Simulation summary

titanium digermanide (TiGe2) in Immm, no. 71, (0 1 0) surface plane, 8.8-Å-thick slab by PET-OMat-S (machine-learned potential) -> surface energy σ 1.35 J m-2
germanium(IV) selenide (GeSe2) in I-42d, no. 122, (1 1 0) surface plane, 10.7-Å-thick slab by LDA (remark: doubtful: it includes the strain energy of another functional's geometry) -> surface energy σ 0.62 J m-2
Ga2AlAs2Sb in P3m1, (11-20) surface, 4.2 Å film by GGA-PBEsol (remark: doubtful: it includes the strain energy of another functional's geometry) -> surface energy σ 0.52 J m-2
In2GaAl3As6 in C2/m, (100) surface, 20.4 Å film by vdW-DF (remark: doubtful: it includes the strain energy of another functional's geometry) -> surface energy σ 0.36 J m-2
(10-10)-oriented Br1 Cl1 K2 surface in R-3m, no. 166, 6.4-Å-thick slab by MACE-MPA-0 (machine-learned potential) -> surface energy σ 0.31 J m-2
TiNbO4 in Cmmm, (010) surface, 6.8 Å film by PBE+U (remark: doubtful: it includes the strain energy of another functional's geometry) -> surface energy σ 0.68 J m-2
palladium (Pd) in Fm-3m, no. 225, (0 0 1) surface plane, 7.7-Å-thick slab by EAM (force field) -> surface energy σ 1.36 J m-2 [experimental value: Pd (fcc, Fm-3m): mean surface energy 2.1 J/m²]
(0 1 0)-oriented Bi1 Mg2 surface in Amm2, no. 38, 5.3-Å-thick slab by r²SCAN (remark: doubtful: it includes the strain energy of another functional's geometry) -> surface energy σ 0.53 J m-2
indium monobismuthide (InBi) in P4/nmm, no. 129, (1 0 0) surface plane, 9.9-Å-thick slab by GGA-PBEsol (remark: doubtful: it includes the strain energy of another functional's geometry) -> surface energy σ 0.48 J m-2
(11-20)-oriented As1 Ga1 In2 Sb2 surface in P3m1, no. 156, 9.0-Å-thick slab by GGA-PBEsol (remark: doubtful: it includes the strain energy of another functional's geometry) -> surface energy σ 0.46 J m-2
(0 0 1)-oriented Hf1 N3 Zr2 surface in Immm, no. 71, 9.6-Å-thick slab by GGA-PBEsol -> surface energy σ 2.77 J m-2
(11-20)-oriented Ag1 Br2 Cu1 surface in P3m1, no. 156, 8.3-Å-thick slab by GGA-PBEsol (remark: doubtful: it includes the strain energy of another functional's geometry) -> surface energy σ 0.06 J m-2
Zn2HfSnO6 in P21/c, (010) surface, 5.4 Å film by LDA (remark: doubtful: it includes the strain energy of another functional's geometry) -> surface energy σ 1.61 J m-2
(10-10)-oriented hcp technetium surface in P6_3/mmc, no. 194, 4.7-Å-thick slab by GGA-PBE (remark: doubtful: it includes the strain energy of another functional's geometry) -> surface energy σ 2.56 J m-2
(11-20)-oriented C1 Ge1 Si2 surface in P3m1, no. 156, 7.1-Å-thick slab by GGA-PBE -> surface energy σ 0.76 J m-2
(0 0 1)-oriented Nb1 Ta1 W2 surface in C2/c, no. 15, 9.2-Å-thick slab by LDA (remark: doubtful: it includes the strain energy of another functional's geometry) -> surface energy σ 3.30 J m-2